formula  symmetry  case  theory  remark  result
IrRe3  I4/mmm, No. 139  (001) biaxial strain, ε = -2%  DFT-r2SCAN  -  lattice constant a 3.798 Å; c-axis lattice parameter 7.883 Å; mass per unit volume 21.94 g/cm3; mean distance to the closest neighbouring atom 2.685 Å; distance from iridium to the closest atom in its first coordination shell 2.685 Å; longest center-to-vertex distance in the Ir coordination polyhedron 2.737 Å
ordered Si0.5Ge0.5  C2/m, No. 12  (100) biaxial strain, ε = -0.75%  GLLB-SC  doubtful  conduction-band effective mass 0.28 m0
Pb3ZrHf2O9  Cm  -  DFT-PBEsol  -  mass per unit volume 9.374 g/cm3; mean distance to the closest neighbouring atom 2.106 Å; lattice constant a 10.26 Å; b 5.844 Å; c-axis lattice parameter 7.170 Å; interaxial angle β in the conventional cell 90.56 °
Zn2Na2O3  P2_1/c, No. 14  (100) biaxial strain, ε = -2.4%  DFT-r2SCAN  -  longest center-to-vertex distance in the Zn coordination polyhedron 2.015 Å